Calculated properties

Within BEEF-vdW on rescaled rev-vdW-DF2 geometries, subsurface C interstitial at the Si-terminated CoSi2(111) surface (2.0 C atoms/nm², most stable site 2.58 to 5.16 Å deep) (remark: the same calculation in rev-vdW-DF2 missed its lab check on pure metals; the thin clean slab is slightly more stable with its upper planes slid; a whole plane shifted sideways, so it may depend on the slab's size; metastable, as a structure with a displaced host atom lies lower) is found to have an energy change on absorbing C from CH4(g) and releasing 2 H2(g) (negative if energetically favourable) of 3.91 eV and an energy relative to adsorbed C of 0.64 eV. Within optB88-vdW//rev-vdW-DF2, the reaction cyclo[CH(Si)CHCHCHCH]* → (Cp)* + Si* on Si-terminated tetragonal MoSi2(112) (remark: the same calculation in rev-vdW-DF2 missed its lab check) is found to have a forward activation barrier from the adsorbed reactant of 0.39 eV. Within HSE06 (partly with r²SCAN force constants) + T-matrix and Boltzmann transport, substitutional Hf on the Si site (Hf_{Si}) in 4H-SiC (4H polytype, quasi-cubic (k) Si site, neutral, averaged over directions) (remark: the same calculation in r2SCAN missed its lab check; rough, as it's largely extrapolated to long waves; from a small supercell, whose images affect the defect strongly) is found to have a lattice thermal conductivity (LTC) with 1 × 10^21 defects/cm^3 at T = 300 K of 39.6 W m-1 K-1. Within r²SCAN ΔSCF on HSE06 geometries, an N atom (bonded to 4 Si at 1.79 to 2.02 Å; 5.9 Å from the defect's centre; 1.7 Å into the amorphous Si4O5N2 from the interface) at a Si vacancy (charge 0; 1.8 Å into the Si from the interface) in a stack of Si4O5N2/Si(001) (remark: atoms' shifts narrowly missed their lab check; one small model of the interface; atoms move off their sites; not converged with the cell's size) is found to have a ΔBE (N 1s, same atom, with defect minus without) of 1.60 eV. Within r²SCAN + T-matrix and Boltzmann transport, substitutional C on the Ga site (C_{Ga}) in cubic GaSb (charge +1, no free-carrier scattering) (remark: this method missed its lab check on dopants that give free carriers; the defect's scattering is probably a little low) is found to have a defect concentration for a 10% reduction in lattice thermal conductivity at 300 K of 2.1e+19 cm^-3 and a defect concentration for a 50% reduction in lattice thermal conductivity at 300 K of 3.6e+20 cm^-3. a single W adatom on one-layer MoTe2 was studied in rev-vdW-DF2 (remark: the same calculation in r2SCAN+rVV10 missed its lab check on barriers; the adatom is metastable, as it's lower once it enters or rearranges the surface; it may sink or react before it hops), where its lowest hopping diffusion barrier equals 0.434 eV. Within DFT (r2SCAN), Cu substituting for Sc at the Σ5 (310)[001] symmetric tilt grain boundary in L12 Al3Sc (0.95 solute atoms per nm²) is found to have a shortest copper-aluminum distance of 2.47 Å, a shortest copper-scandium distance of 2.84 Å and an expansion normal to the boundary relative to the clean boundary of 0.01 Å. Within r²SCAN+rVV10//rev-vdW-DF2, Ru(C6H6) adsorbed on Ru(10-11) (remark: the same calculation in rev-vdW-DF2 missed its lab check) is found to have a ΔEf (vs. Ru(s), CH4(g), H2(g)) of 5.46 eV. the reaction Co(EtCp)2(g) + AlH3(N(CH3)3)(g) → CoAl(s) + 3/4 CH2CHCCH(g) + 13/2 C2H4(g) + HCN(g) was studied in optB88-vdW//rev-vdW-DF2 (remark: this method missed its lab check, putting depositions too far uphill), where its electronic reaction energy ΔEr equals 5.14 eV, its Gibbs reaction energy at 200 °C, all gases at 1 bar each equals -0.16 eV, its Gibbs reaction energy at 300 °C, all gases at 1 bar each equals -1.19 eV and its Gibbs reaction energy at 400 °C, all gases at 1 bar each equals -2.22 eV. Within PW6B95-D3(BJ)//ωB97X-D3(BJ), an intermediate of the gas-phase reaction HfCpCl3 + Si(NH2)4 → Hf(NH2)Cl3 + Si(NH2)3(cyclo[CHCHCHCHCH]) (singlet, with both the old and the new bonds; second reactant: a molecular model of an amino group; surface modeled: silicon nitride) (remark: not checked against measurements) is found to have an enthalpy at 298 K with respect to the infinitely separated reactants of 68.7 kJ/mol. An In atom (bonded to 6 O; 3.63 Å from the defect) at interstitial H (charge +1; as a hydroxyl; nearest metals Ga at 2.4 Å, In at 2.4 Å, Ga at 2.6 Å, Ga at 2.6 Å and In at 2.8 Å) in amorphous indium-gallium oxide (2:1 In:Ga) was studied in DFT (r2SCAN) (remark: not checked against measurements; a learned potential made the glass; includes a lasting rearrangement of the glass; without the cell's charged background, about 0.2 eV higher per unit of positive charge; with the core hole its sign may differ), where its initial-state In 1s core-level shift (CLS) from the mean In binding energy in the defect-free film equals 0.50 eV and its In 1s binding energy shift without final-state effects, relative to the same atom in the absence of the defect equals 0.01 eV. Within r²SCAN-D4//ωB97X-D3(BJ), the gas-phase dissociation GeFCl → GeF + Cl (remark: not checked against measurements) is found to have a BDE(0 K) of 4.28 eV. Within r²SCAN ΔSCF, substitutional Sn on the In site next to substitutional Li on the Zn site (Sn_{In}–Li_{Zn}) in ZnGaInO4 (P2/m) (Ga and Zn ordered in rows, charge 0, on the In site with 6 O at 2.17 to 2.23 Å, atom: Sn with 6 O at 2.05 to 2.14 Å, part of the defect) (remark: such values missed their lab check, which had only other elements) is found to have a ΔEB(Sn 3d) relative to Sn_Ga (q = +1) of -0.61 eV, a Sn 3d initial-state CLS vs. Sn_Ga (q = +1) of -0.59 eV and a core-hole screening contribution to the Sn 3d binding-energy shift with respect to substitutional Sn_Ga with charge +1 of -0.02 eV. Within r²SCAN+rVV10, the reaction O-H* + Ru(EtCp)2 → O-Ru(EtCp)* + EtCpH (Ru(EtCp)2 = bis(ethylcyclopentadienyl)ruthenium) at a full inhibitor layer of trimethoxy(propyl)silane (bound by Si(nPr)(OMe)3 + H* → SiC5H13O2* + CH4O; 2.0 per nm²) on a-TiO2 (4.1 OH/nm²) (1.46 nm² cell) (remark: an unconfirmed saddle; one patch of a glass that a learned potential made) is found to have an atoms-in-molecules (AIM) charge of the reacting O atom at the transition state of -1.12 e. Within HSE06 ΔSCF on r²SCAN+rVV10 geometries, a C atom (bonded to O and 2 C) of gaseous 4-methylamino-3-penten-2-one (Hacnac) (isolated molecule) is found to have an EB(C 1s) (E_vac = 0, calibrated to one experimental line) of 292.05 eV and a XPS chemical shift of C 1s vs. C bonded to 4 H in CH4(g) of 1.21 eV. Within DD-PBE0 on HSE06 geometries, Mn on Hf's site in monoclinic HfO2 (P21/c) (charge -2, spin 5/2, about C1 symmetry, nucleus: O with 3 Hf at 2.09 to 2.15 Å and 1 Mn at 2.44 Å, 2.44 Å from the atom with the most spin) is found to have a Fermi contact hyperfine coupling a_iso of ¹⁷O of -4.86 MHz, an A_dip(¹⁷O) (A∥ = A_iso + 2A_dip) of -1.10 MHz, a ¹⁷O quadrupolar coupling constant CQ of 1.61 MHz and a site spin magnetisation (Voronoi-cell integration) of 0.031 electrons.